Calculated properties

MACE-MPA-0 (machine-learned potential) predicts that Pd2Ga2Ge (palladium gallium germanide) (space group P-3m1) has a C44 of 24.60 GPa, a Poisson's ratio (Voigt–Reuss–Hill average) of 0.374, a v_L (polycrystal) of 3.943 km s⁻¹, a polycrystalline transverse sound velocity of 1.768 km s⁻¹ and a θ_D from the mean sound velocity of 231.1 K.

SevenNet-l3i5 (machine-learned potential) predicts that Zr3RhNi2 intermetallic (space group P4/mmm) has a C44 of 27.35 GPa, a Poisson's ratio (Voigt–Reuss–Hill average) of 0.428, a v_L (polycrystal) of 4.955 km s⁻¹, a polycrystalline transverse sound velocity of 1.758 km s⁻¹ and a θ_D from the mean sound velocity of 230.5 K.

EAM (force field) gives Pt2AuCu intermetallic (space group P4mm) a C44 of 71.66 GPa, a Poisson's ratio (Voigt–Reuss–Hill average) of 0.376, a v_L (polycrystal) of 3.809 km s⁻¹, a polycrystalline transverse sound velocity of 1.696 km s⁻¹ and a θ_D from the mean sound velocity of 233.3 K.

MACE-MPA-0 (machine-learned potential) predicts that Ti3Ta3C2N4 (space group P3m1) has a C44 of 49.06 GPa, a Poisson's ratio (Voigt–Reuss–Hill average) of 0.377, a v_L (polycrystal) of 6.239 km s⁻¹, a polycrystalline transverse sound velocity of 2.776 km s⁻¹ and a θ_D from the mean sound velocity of 428.2 K.

PET-OMat-S (machine-learned potential) gives Cd3Zn4Te7 (space group R3m) a C44 of 15.25 GPa, a Poisson's ratio (Voigt–Reuss–Hill average) of 0.304, a v_L (polycrystal) of 3.315 km s⁻¹, a polycrystalline transverse sound velocity of 1.760 km s⁻¹ and a θ_D from the mean sound velocity of 183.7 K.

PET-MAD-S 1.6 (machine-learned potential) predicts that CdBeSSe (space group P-4m2) has a C44 of 37.00 GPa, a Poisson's ratio (Voigt–Reuss–Hill average) of 0.305, a v_L (polycrystal) of 4.847 km s⁻¹, a polycrystalline transverse sound velocity of 2.566 km s⁻¹ and a θ_D from the mean sound velocity of 310.6 K.

PET-OMAD-S (machine-learned potential) predicts that MgScZr2C (space group P4/mmm) has a C44 of 63.63 GPa, a Poisson's ratio (Voigt–Reuss–Hill average) of 0.240, a v_L (polycrystal) of 6.500 km s⁻¹, a polycrystalline transverse sound velocity of 3.803 km s⁻¹ and a θ_D from the mean sound velocity of 472.7 K.

SevenNet-l3i5 (machine-learned potential) predicts that Mg3ZnSe4 (space group P4/mmm) has a C44 of 36.14 GPa, a Poisson's ratio (Voigt–Reuss–Hill average) of 0.286, a v_L (polycrystal) of 4.922 km s⁻¹, a polycrystalline transverse sound velocity of 2.695 km s⁻¹ and a θ_D from the mean sound velocity of 326.6 K.

PET-OMAD-S (machine-learned potential) predicts that Mg2Pt4Ag2B (magnesium platinum silver boride) (space group I4/mmm) has a C44 of 23.92 GPa, a Poisson's ratio (Voigt–Reuss–Hill average) of 0.399, a v_L (polycrystal) of 3.928 km s⁻¹, a polycrystalline transverse sound velocity of 1.613 km s⁻¹ and a θ_D from the mean sound velocity of 220.6 K.

PBEsol gives chalcopyrite copper gallium disulfide (space group I-42d) a C44 of 52.41 GPa, a maximum phonon frequency at Γ (simulation cell) of 355.2 cm^-1, a Poisson's ratio (Voigt–Reuss–Hill average) of 0.310, a v_L (polycrystal) of 5.551 km s⁻¹, a polycrystalline transverse sound velocity of 2.912 km s⁻¹ and a θ_D from the mean sound velocity of 368.1 K. Experimentally, it has a Debye temperature of 356 K (single crystal).

PET-OMAD-S (machine-learned potential) predicts that Pb2Si3Ge5 (space group R3m) has a C44 of 16.72 GPa, a Poisson's ratio (Voigt–Reuss–Hill average) of 0.327, a v_L (polycrystal) of 3.840 km s⁻¹, a polycrystalline transverse sound velocity of 1.949 km s⁻¹ and a θ_D from the mean sound velocity of 222.4 K.

HISS gives cesium hexafluoroosmate(V) (space group R-3m) a C44 of 3.46 GPa, a largest local magnetic moment (spin contribution) of 1.779 μB, a Poisson's ratio (Voigt–Reuss–Hill average) of 0.299, a v_L (polycrystal) of 2.033 km s⁻¹, a polycrystalline transverse sound velocity of 1.089 km s⁻¹ and a θ_D from the mean sound velocity of 134.4 K.

PET-MAD-S 1.6 (machine-learned potential) gives CdHg3S2Te2 (space group R3m) a C44 of 6.03 GPa, a Poisson's ratio (Voigt–Reuss–Hill average) of 0.388, a v_L (polycrystal) of 2.842 km s⁻¹, a polycrystalline transverse sound velocity of 1.217 km s⁻¹ and a θ_D from the mean sound velocity of 131.0 K.

PBEsol predicts that In4GeBi2S (space group I-42m) has a C44 of 19.04 GPa, a Poisson's ratio (Voigt–Reuss–Hill average) of 0.331, a v_L (polycrystal) of 3.136 km s⁻¹, a polycrystalline transverse sound velocity of 1.576 km s⁻¹ and a θ_D from the mean sound velocity of 164.9 K.

PET-MAD-S 1.6 (machine-learned potential) predicts that Hf4GeSi (space group I422) has a C44 of 99.00 GPa, a Poisson's ratio (Voigt–Reuss–Hill average) of 0.212, a v_L (polycrystal) of 4.429 km s⁻¹, a polycrystalline transverse sound velocity of 2.678 km s⁻¹ and a θ_D from the mean sound velocity of 331.1 K.

HSE06 predicts that AgZn2Al intermetallic (space group I-4m2) has a C44 of -1.94 GPa.

PBEsol predicts that Ag2CuAsS4 (space group I-42m) has a C44 of 28.18 GPa, a Poisson's ratio (Voigt–Reuss–Hill average) of 0.365, a v_L (polycrystal) of 4.498 km s⁻¹, a polycrystalline transverse sound velocity of 2.075 km s⁻¹ and a θ_D from the mean sound velocity of 255.1 K.

PET-OMAD-S (machine-learned potential) gives In4GaNAs4 (space group I-4) a C44 of 39.97 GPa, a Poisson's ratio (Voigt–Reuss–Hill average) of 0.299, an estimated Vickers hardness (empirical correlation) of 4.554 GPa, a v_L (polycrystal) of 4.255 km s⁻¹, a polycrystalline transverse sound velocity of 2.278 km s⁻¹ and a θ_D from the mean sound velocity of 262.3 K.

MACE-MPA-0 (machine-learned potential) predicts that YLa2Ga3 intermetallic (space group P4/mmm) has a C44 of 35.35 GPa, a Poisson's ratio (Voigt–Reuss–Hill average) of 0.311, a v_L (polycrystal) of 3.810 km s⁻¹, a polycrystalline transverse sound velocity of 1.994 km s⁻¹ and a θ_D from the mean sound velocity of 225.8 K.

PBEsol predicts that ZrFeCo4 intermetallic (space group F-43m) has a C44 of 92.39 GPa, a maximum phonon frequency at Γ (simulation cell) of 367.0 cm^-1, a largest local magnetic moment (spin contribution) of 2.799 μB, a mixing enthalpy with respect to F-43m ZrCo5 and F-43m ZrFe5 of -34.16 meV atom⁻¹, a Poisson's ratio (Voigt–Reuss–Hill average) of 0.316 and a v_L (polycrystal) of 6.052 km s⁻¹.

PET-MAD-S 1.6 (machine-learned potential) predicts that SrTiPt2Ga intermetallic (space group I-4m2) has a C44 of 41.45 GPa, a Poisson's ratio (Voigt–Reuss–Hill average) of 0.347, a v_L (polycrystal) of 3.878 km s⁻¹, a polycrystalline transverse sound velocity of 1.877 km s⁻¹ and a θ_D from the mean sound velocity of 230.7 K.

PET-OMAD-S (machine-learned potential) predicts that HfTaZnGa (space group I-4m2) has a C44 of 104.1 GPa, a Poisson's ratio (Voigt–Reuss–Hill average) of 0.306, a v_L (polycrystal) of 4.260 km s⁻¹, a polycrystalline transverse sound velocity of 2.251 km s⁻¹ and a θ_D from the mean sound velocity of 294.0 K.

SevenNet-l3i5 (machine-learned potential) predicts that RuTaO4 (ruthenium tantalum oxide) (space group I4_1md) has a C44 of 70.57 GPa, a Poisson's ratio (Voigt–Reuss–Hill average) of 0.363, a v_L (polycrystal) of 6.367 km s⁻¹, a polycrystalline transverse sound velocity of 2.953 km s⁻¹ and a θ_D from the mean sound velocity of 437.6 K.

PET-OMAD-S (machine-learned potential) gives AgSc2AsSe2 (space group I-4m2) a C44 of 8.15 GPa, a Poisson's ratio (Voigt–Reuss–Hill average) of 0.442, a v_L (polycrystal) of 3.862 km s⁻¹, a polycrystalline transverse sound velocity of 1.248 km s⁻¹ and a θ_D from the mean sound velocity of 141.3 K.

PET-MAD-S 1.6 (machine-learned potential) gives CGeSi8 (space group R3m) a C44 of 55.94 GPa, a Poisson's ratio (Voigt–Reuss–Hill average) of 0.248, an estimated Vickers hardness (empirical correlation) of 8.862 GPa, a v_L (polycrystal) of 7.910 km s⁻¹, a polycrystalline transverse sound velocity of 4.580 km s⁻¹ and a θ_D from the mean sound velocity of 573.7 K.

PET-OMat-S (machine-learned potential) gives CaLaPd2As2 (calcium lanthanum palladium arsenide) (space group P-3m1) a C44 of 26.58 GPa, a Poisson's ratio (Voigt–Reuss–Hill average) of 0.340, a v_L (polycrystal) of 4.062 km s⁻¹, a polycrystalline transverse sound velocity of 1.999 km s⁻¹ and a θ_D from the mean sound velocity of 237.5 K.

MACE-MPA-0 (machine-learned potential) predicts that Rh2AlB2 (space group I4/mmm) has a C44 of 68.32 GPa, a Poisson's ratio (Voigt–Reuss–Hill average) of 0.361, a v_L (polycrystal) of 6.450 km s⁻¹, a polycrystalline transverse sound velocity of 3.005 km s⁻¹ and a θ_D from the mean sound velocity of 453.4 K.

MACE-MPA-0 (machine-learned potential) predicts that Ta2Mo3Ni intermetallic (space group R-3m) has a C44 of 57.71 GPa, a Poisson's ratio (Voigt–Reuss–Hill average) of 0.367, a v_L (polycrystal) of 5.249 km s⁻¹, a polycrystalline transverse sound velocity of 2.406 km s⁻¹ and a θ_D from the mean sound velocity of 320.6 K.

SevenNet-0 (machine-learned potential) predicts that InBPSb (space group R3m) (remark: doubtful: it relaxed to a cell whose proportions differ from the given one's by over 8%) has a C44 of 4.69 GPa, a Poisson's ratio (Voigt–Reuss–Hill average) of 0.405, a v_L (polycrystal) of 3.161 km s⁻¹, a polycrystalline transverse sound velocity of 1.262 km s⁻¹ and a θ_D from the mean sound velocity of 152.9 K.

r2SCAN predicts that Mg2PtAg intermetallic (space group Fm-3m) has a C44 of 65.19 GPa, a Poisson's ratio (Voigt–Reuss–Hill average) of 0.338, a v_L (polycrystal) of 4.120 km s⁻¹, a polycrystalline transverse sound velocity of 2.037 km s⁻¹ and a θ_D from the mean sound velocity of 267.2 K.

PET-OMAD-S (machine-learned potential) gives BaMg2Sb2 (space group I4/mmm) a C44 of 10.24 GPa, a Poisson's ratio (Voigt–Reuss–Hill average) of 0.291, a v_L (polycrystal) of 3.483 km s⁻¹, a polycrystalline transverse sound velocity of 1.891 km s⁻¹ and a θ_D from the mean sound velocity of 202.6 K.

MACE-MPA-0 (machine-learned potential) predicts that Sc4SnO2Se (space group P-6m2) has a C44 of 68.31 GPa, a Poisson's ratio (Voigt–Reuss–Hill average) of 0.252, a v_L (polycrystal) of 5.801 km s⁻¹, a polycrystalline transverse sound velocity of 3.338 km s⁻¹ and a θ_D from the mean sound velocity of 434.5 K.